DFT results

DFT-r2SCAN run on Ba4MnFeNbSbO12 in P4_2mc finished: highest magnetic moment on any atom = 3.85 μ_B, saturation magnetisation μ_0M_s = 0.00 T, energy of the lowest non-ferromagnetic order relative to the ferromagnetic state = -54 meV per magnetic atom
DFT-HSE06 run on Si2OF6 in R-3 finished: calculated min. direct gap = 9.50 eV
DFT-r2SCAN run on V3PdAu2 in C2/m, (001) face finished: E_surf = 1.5 J/m²
DFT-r2SCAN run on MoTcP2 in Pmn2_1 finished: shear modulus = 111 GPa, E-modulus = 283 GPa